Calculated properties

According to r²SCAN, HfZr3Ga4 (Cm) has a mean distance d_avg of the 2 nearest atoms from the Ga site of 2.520 Å.